DFT results

r²SCAN-D4//ωB97X-D3(BJ) gives the gas-phase dissociative ionization e⁻ + TiCl2(OtBu) → TiCl(OtBu)⁺ + Cl + 2 e⁻ (remark: not checked against measurements) a thermochemical threshold energy at 0 K of 11.72 eV.
r²SCAN-D4//ωB97X-D3(BJ) gives the gas-phase dissociative electron attachment e⁻ + MoCl2(NCMe)2 → MoCl(NCMe)2⁻ (rearranged) + Cl (NCMe: acetonitrile) (remark: not checked against measurements) a thermochemical threshold energy at 0 K of 2.05 eV.
ωB97M-V//ωB97X-D3(BJ) gives dissociative electron attachment to gas-phase MoO yielding O⁻ and Mo (remark: not checked against measurements) a thermochemical threshold energy at 0 K of 3.70 eV.
ωB97M-V//ωB97X-D3(BJ) gives the gas-phase dissociative electron attachment e⁻ + MoCl4(NMe2) → MoCl4⁻ + NMe2 (remark: not checked against measurements; far from the other functionals) a thermochemical threshold energy at 0 K of -1.29 eV.
CCSD(T)//ωB97X-D3(BJ) predicts that the gas-phase ion-pair formation e⁻ + Nb(OEt) → Nb⁺ + OEt⁻ + e⁻ (remark: not checked against measurements; an atom's spin-orbit lowering may be too small) has a thermochemical threshold energy at 0 K of 9.43 eV.
CCSD(T)//ωB97X-D3(BJ) gives the gas-phase ion-pair formation e⁻ + TeCl(NHMe) → TeCl⁻ + NHMe⁺ (rearranged) + e⁻ (remark: not checked against measurements) a thermochemical threshold energy at 0 K of 5.85 eV.
r²SCAN-D4//ωB97X-D3(BJ) predicts that the gas-phase dissociative ionization e⁻ + Ni(CO)2(py) → Ni(CO)(py)⁺ + CO + 2 e⁻ (py: pyridine) (remark: not checked against measurements; the double hybrid and the other functionals disagree) has a thermochemical threshold energy at 0 K of 8.22 eV.
r²SCAN-D4//ωB97X-D3(BJ) predicts that dissociative electron attachment to gas-phase AlF₂I yielding AlF₂⁻ + I (remark: not checked against measurements) has a thermochemical threshold energy at 0 K of 1.63 eV.